Computed values

Compound & Space group & Theory & Result \\
\hline
YRe2SiC & Pnma & r²SCAN & magnetic moment per atom 0.00 Bohr magnetons per atom \\
ZrNb2Al4 & I4/mmm & r²SCAN & volume 17.5 Å³ per atom \\